crystal & symmetry & method & occupation n_4p per Rb atom & centroid of the occupied Rb 4p PDOS (E_VBM = 0) [eV] & occupation n_6d per Th atom & occupation n_5f per Th atom & centroid of the occupied Th 5f PDOS (E_VBM = 0) [eV] & occupation n_4p per Se atom \\
\hline
rubidium thorium selenide (Rb₂ThSe₃) & C2/m, No. 12 & r²SCAN+rVV10 & 6.0 & -9.96 & 2.2 & 0.6 & -0.52 & 4.8 \\